Computed values

With r²SCAN+rVV10, we obtain for the band of the rock of CH3 bonded to Hf (the higher in wavenumber of 2 such; one mode per cell) at the reacting site after the step O-H* + HfCp2Me2 → O-Hf(C5H5)2Me* + CH4 on α-cristobalite SiO2(101) surface with 4.9 single silanol groups per nm² (1.6 nm² surface cell) (remark: not checked against measurements; the product may have lower forms) an IR intensity per cell with the field normal to the surface of 0.1 km/mol.